Formula & Symmetry & System & Functional & Remark & Result \\
\hline
IrSi & Pnma & He trapped at a vacancy of Ir, He next to 6 Si and 4 Ir, including the vacancy's formation, He taken from He gas, removed Ir referred to the pure element & r²SCAN & not checked against measurements & solution energy without ZPE correction 3.41 eV; ZPE-corrected solution energy 3.51 eV \\
monoclinic (P21/c) HfO2 with La on 9.38% of the cation sites and P on 9.38% of the cation sites & - & stress-free, one quasi-random Hf26La3P3O64 cell & HSE06 on r2SCAN+rVV10 geometries & not checked against measurements & calculated Eg (counting any defect levels) 5.6 eV \\
disilicon dinitride oxide & - & recoiling N atom, Si2N2O-type structure (a > b > c), 3 Si neighbours, 200 atoms, 0 K, knock-on launched ≈3° from [100], 59° off the nearest bonded-neighbour direction, 1.1 Å impact parameter with the O atom 2.5 Å ahead & r2SCAN molecular dynamics & this method missed its lab check in oxides; from the kinematics of one head-on collision with a free atom & threshold H ion energy for any lasting displacement damage 71.9 eV; threshold He ion energy for any lasting displacement damage 26.0 eV; threshold B ion energy for any lasting displacement damage 18.3 eV; threshold F ion energy for any lasting displacement damage 18.4 eV; threshold Ar ion energy for any lasting displacement damage 23.4 eV; threshold As ion energy for any lasting displacement damage 33.9 eV \\
bare hexagonal La2O3(0001) & - & band of the antisymmetric La-O stretch of O bonded to three La and Si (2 modes per cell) at the reacting site after the step SiMe3(NMe2) → SiMe3* + NMe2*, 1.2 nm² cell & rev-vdW-DF2 & the product may have lower forms & average length of the stretching bonds 2.639 angstrom \\
gaseous AsO2F & - & name: fluorodioxoarsenic & G0W0@ωB97X-D3(BJ)//ωB97X-D3(BJ) & not checked against measurements & electron binding energy of occupied level 7, numbered downward from the highest with degenerate levels taken together 20.8 eV; electron binding energy of occupied level 8, numbered downward from the highest with degenerate levels taken together 30.8 eV; electron binding energy of occupied level 9, numbered downward from the highest with degenerate levels taken together 31.9 eV; electron binding energy of occupied level 10, numbered downward from the highest with degenerate levels taken together 38.6 eV \\
O-vacancy defect in a-InGaZnO4 cooled at 3 K ps⁻¹ & - & EF = E_CBM, μ = ½E(O2) & HISS & a learned potential made the glass; not checked against measurements & standard deviation of the formation energy over sites, charge state +2 0.76 eV \\
LiF(100) & - & ligand transfer F* + Si(CH3)3(OCH3) → OCH3* + SiF(CH3)3, which hands OCH3 to a top Li atom (originally bonded to 5 F), 1.18 nm² cell & ωB97M-V//r2SCAN+rVV10 & not checked against measurements; a surface atom is also pulled from its site & reaction energy with products still adsorbed, relative to the separated reactants 1.54 eV \\
H/GaAs(110) with 5.9 H atoms nm⁻² adsorbed on the originally clean surface & - & reaction H(g) → H(surface), surface unit cell of 1.35 nm² & HSE06//r2SCAN+rVV10 & r2SCAN+rVV10 missed its lab check on metals & mean differential reaction energy over the range from zero to this coverage -2.39 eV \\
w-aluminum nitride & - & O-Li pair (ON–LiAl), charge +1, spin 1, about Cs symmetry, nucleus: Li with 1 O at 1.94 Å and 3 N at 1.98 to 2.17 Å, part of the defect, 2.17 Å from the atom with the most spin & DD-PBE0 on HSE06 geometries & - & contact hyperfine coupling to the lithium-7 nucleus -1.33 MHz; axial component b of the ⁷Li hyperfine tensor (A∥ = A_iso + 2b) -1.71 MHz; ⁷Li quadrupolar coupling constant CQ 0.22 MHz; ∫(ρ↑ − ρ↓) dV over the atom's Voronoi cell 0.079 electrons \\
the aqueous cleavage of the Si-N bond of Si(OSiH3)3-NHSiH3 (a cluster model of silicon oxynitride) by OH⁻ with N(CH3)4⁺ & - & 3 further explicit waters, etchant at 1 mol/L, its parts already together, associative path & ωB97M-V/C-PCM//B3LYP-D4 & this method missed its lab check; the change with temperature is unreliable; ωB97M-V's Si-N barriers are far below those from measured etch rates & log10 of the Eyring rate constant per bond (s⁻¹) at 80 °C and 1 M preassociated etchant 5.2 \\
YAG (YAG) & Ia-3d, #230 & Y-site Ca (CaY) & DD-RSH-CAM & a lower state may be missing; the carriers may be the host's own; a charge may not be stable; the host's gap may be too wide; this method missed its lab check & (+/3+) transition level above the valence band 1.13 eV; (+/3+) transition level below the conduction band 6.94 eV \\
hexagonal AlNTi2 & P6_3/mmc, #194 & Ti-site Au (AuTi) & PBEsol on r2SCAN geometries & not checked against measurements & defect formation energy of dissolved Au, chemical potentials fixed by bulk Au and bulk Ti 2.92 eV \\
the aqueous cleavage of the Si-Si bond of Si(SiH3)3-SiH3 (a cluster model of silicon) by water (helped by H3PO4) & - & 3 further explicit waters, etchant at 1 mol/L, associative path & LC-ωPBE-D3(BJ)/SMD//B3LYP-D4 & this method missed its lab check & G_rel of the reactant complex (RC) at 25 °C, with the infinitely separated reactants set to zero 22.8 kJ mol⁻¹; ΔG for forming the first intermediate, an adduct, from the separate reactants at 25 °C 163.8 kJ mol⁻¹; free energy of the second transition state (Si–Si bond breaking) with respect to the isolated reactants at 25 °C 182.3 kJ mol⁻¹; G(INT2) − G(separated reactants) at 25 °C (bond broken, new group on the center) 170.1 kJ mol⁻¹; Gibbs energy ΔG of the post-reactive complex relative to the reactants at infinite separation (25 °C) -0.3 kJ mol⁻¹ \\
clean (111) surface of platinum & - & surface Pt atom (bonded to 2 H and 9 Pt; 0.1 Å above the adsorbate-free surface's top heavy atom) beside reacted SiH4 (split into SiH (on Pt) and 3 × H (on Pt)), coverage 0.94 × 10¹⁴ cm⁻² & RPBE ΔSCF on r2SCAN+rVV10 geometries & its lab check passed, but had no case like this; other products may be lower & Pt 4f7/2 binding energy (referenced to the Fermi level, calibrated to one measured line) 71.00 eV; platinum 4f7/2 core-electron binding energy shift (ΔCEBE) from the same level in the substrate -0.07 eV \\
monoclinic HfO2 & P21/c & Al on Hf's site next to Ti on Hf's site, charge 0, spin 1/2, about C1 symmetry, nucleus: O with 1 Ti at 1.89 Å and 2 Hf at 2.12 to 2.21 Å, 2.65 Å from the atom with the most spin & DD-PBE0 on HSE06 geometries & a lower, rearranged state exists; the sign means little, as η is near 1 & ¹⁷O quadrupole coupling constant 1.96 MHz \\
Al-site C near the a-Al2O3/a-InGaZnO4 interface & - & 0.1 Å into the amorphous Al2O3 from interface 2, at a site bonded to 4 O, Fermi level at the VBM of amorphous InGaZnO4, against graphite and fcc Al & HSE06 & one site in one model; includes a wider rearrangement of the stack; not converged with the cell's size; a hybrid's energy for a metal is a doubtful reference; not checked against measurements & formation energy of the +1 charge state 2.74 eV \\
one O atom on an unsupported h-BN monolayer with a 21.8° misorientation tilt boundary of five- and seven-membered rings bearing B–B bonds & - & penetration transition state, optimized defect has two distinct faces, one denoted upper & r2SCAN+rVV10 & bonds of the sheet break open; within the noise & 3rd highest harmonic frequency of the guest with the sheet frozen, imaginary given as negative -61 cm^-1 \\
tin-doped GaSb (F-43m) with a dopant concentration of 2.7×10²⁰ atoms/cm³ (1.56% of the gallium replaced) & - & non-SOC calculation, ordered array of charge-neutral dopants, undoped r2SCAN+rVV10 cell parameters & r²SCAN & the same calculation in HSE06 missed its lab check & calculated ΔEg (undoped host, same electron density, jellium background) 0.000 eV \\
thermal Ru ALD (Ru(acac)2(CO)2 + H2) on Ru(10-15) & - & doses: 10 Pa for 2 s then 100 Pa for 10 s, with 5 s purges, acac: acetylacetonate & a mean-field microkinetic model on r2SCAN+rVV10//rev-vdW-DF2 (worse than guessing on published processes) & this model missed its lab check; every site acts as a step edge in the model; the model has no sink for the precursor's carbon, so any that stays limits growth; self-limited growth, with solid C favoured & net growth per cycle (GPC) of Ru at 300 °C 0.36 atoms/nm²; net growth per cycle (GPC) of Ru at 400 °C 0.30 atoms/nm² \\
Ni(CO) adsorbed on Al/Ni-terminated NiAl(110) precovered with 4.3 Al(CH3) per nm² & - & 0.94 nm² cell & rev-vdW-DF2 & this method missed its lab check on clean surfaces & reaction energy to form it from solid nickel and gaseous CH4, H2O and H2 0.27 eV; change in adsorption energy relative to the clean surface (positive = weaker binding) -1.71 eV \\
C on O's site with added H near the interface of amorphous Al2O3 on bixbyite In2O3(001) & - & 0.4 Å into the amorphous Al2O3 from interface 1 & HSE06 & one site in one model; one charge is only metastable; the passivant doesn't stay bonded at the defect; includes a wider rearrangement of the stack; an unsure charge correction; this method missed its lab check & ε(+5/-1) relative to the valence band maximum of bixbyite In2O3 2.72 eV \\
(Li, Hf)-codoped w-AlN with Li on 8.33% and Hf on 16.7% of cation sites & - & zero external stress, single Al36Hf8Li4N48 SQS cell, concerted ferroelectric switching via layered hexagonal geometry & r2SCAN+rVV10 & - & cell volume per cation at the saddle point 21.21 Å^3; (c/a)_TS 1.289; calculated Eg (at the transition state) 1.9 eV \\
pre-abstraction complex for GeCl2 + SiCl3 → GeCl + SiCl4 (gas phase) & - & doublet spin state & PBE0-D3(BJ)//ωB97X-D3(BJ) & not checked against measurements & enthalpy change from the free reactants at 298 K -114.5 kJ mol⁻¹ \\
a-In-Zn-O (cation ratio In:Zn = 1:2) & - & O atom (neighbours Zn at 1.97 Å (which has 4 O), Zn at 2.04 Å (4 O), Zn at 2.04 Å (4 O), In at 2.26 Å (5 O); 2.97 Å from the defect) at an O vacancy with one H 2.4 Å away (charge 0; as H on metal; the missing O was bonded to 2 In and 1 Zn; the metals nearest to the vacant site are In at 1.8 Å, Zn at 1.8 Å, In at 2.4 Å, In at 3.1 Å and Zn at 3.7 Å) & LAK on r2SCAN geometries & not checked against measurements; a learned potential made the glass; this form is never the stable one in HSE06 & ¹⁷O isotropic hyperfine coupling constant -45.2 MHz; smallest-magnitude principal value of the ¹⁷O hyperfine tensor -31.4 MHz; intermediate-magnitude principal component of the oxygen-17 hyperfine interaction -31.9 MHz; largest-magnitude principal value of the ¹⁷O hyperfine tensor -72.2 MHz \\